{"formula": "Ta4Al2CN (11-20)", "sg": "P-3m1, No. 164", "case": "7.5 Å thick film", "xc": "r2SCAN meta-GGA", "mean nearest-neighbour distance [Å]": 2.275, "extent of the slab's atomic coordinates along the surface normal [Å]": 6.170, "shortest interatomic contact [Å]": 2.016}
{"formula": "BaSr2Cu (11-20)", "sg": "R-3m, No. 166", "case": "10.9 Å thick film", "xc": "r2SCAN meta-GGA", "mean nearest-neighbour distance [Å]": 3.398, "extent of the slab's atomic coordinates along the surface normal [Å]": 9.076, "shortest interatomic contact [Å]": 3.012}
{"formula": "U2W", "sg": "I4/mmm", "case": "(100) surface, 6.8 Å film", "xc": "r2SCAN meta-GGA", "mean nearest-neighbour distance [Å]": 2.642, "extent of the slab's atomic coordinates along the surface normal [Å]": 4.735, "shortest interatomic contact [Å]": 2.571}
{"formula": "ZrTiFe2 (110)", "sg": "P4/mmm, No. 123", "case": "10.7 Å thick film", "xc": "r2SCAN meta-GGA", "remark": "doubtful", "mean nearest-neighbour distance [Å]": 2.599, "extent of the slab's atomic coordinates along the surface normal [Å]": 9.354, "shortest interatomic contact [Å]": 2.536}
{"formula": "Rb2CoF4", "sg": "I4/mmm", "case": "(001) surface, 6.8 Å film", "xc": "r2SCAN meta-GGA", "mean nearest-neighbour distance [Å]": 2.263, "extent of the slab's atomic coordinates along the surface normal [Å]": 3.992, "shortest interatomic contact [Å]": 1.996}
{"formula": "YSc2S3 (11-20)", "sg": "P-3m1, No. 164", "case": "3.7 Å thick film", "xc": "r2SCAN meta-GGA", "mean nearest-neighbour distance [Å]": 2.480, "extent of the slab's atomic coordinates along the surface normal [Å]": 2.248, "shortest interatomic contact [Å]": 2.451}
{"formula": "Ru3Co2 (10-10)", "sg": "P-3m1, No. 164", "case": "4.6 Å thick film", "xc": "GGA-PBEsol", "mean nearest-neighbour distance [Å]": 2.462, "extent of the slab's atomic coordinates along the surface normal [Å]": 2.884, "shortest interatomic contact [Å]": 2.367}
{"formula": "Ta2V2C3 (001)", "sg": "C2/m, No. 12", "case": "5.0 Å thick film", "xc": "r2SCAN meta-GGA", "mean nearest-neighbour distance [Å]": 2.024, "extent of the slab's atomic coordinates along the surface normal [Å]": 3.256, "shortest interatomic contact [Å]": 1.928}
{"formula": "hexagonal tantalum diboride (10-11)", "case": "4.1 Å thick film", "xc": "r2SCAN meta-GGA", "mean nearest-neighbour distance [Å]": 1.910, "extent of the slab's atomic coordinates along the surface normal [Å]": 2.689, "shortest interatomic contact [Å]": 1.699}
{"formula": "CaZn3Ga (100)", "sg": "I4mm, No. 107", "case": "4.2 Å thick film", "xc": "r2SCAN meta-GGA", "mean nearest-neighbour distance [Å]": 2.582, "extent of the slab's atomic coordinates along the surface normal [Å]": 2.725, "shortest interatomic contact [Å]": 2.455}
{"formula": "PdZrAs2 (100)", "sg": "P4/nmm, No. 129", "case": "5.8 Å thick film", "xc": "r2SCAN meta-GGA", "mean nearest-neighbour distance [Å]": 2.619, "extent of the slab's atomic coordinates along the surface normal [Å]": 4.286, "shortest interatomic contact [Å]": 2.463}
{"formula": "Nb4GeSe8", "sg": "C2/m, No. 12", "case": "2D slab, layer number N = 1", "xc": "r²SCAN+rVV10", "mean nearest-neighbour distance [Å]": 2.603, "vertical height h between the lowest and highest atoms [Å]": 10.44, "lattice parameter a [Å]": 3.489, "lattice parameter b [Å]": 6.026}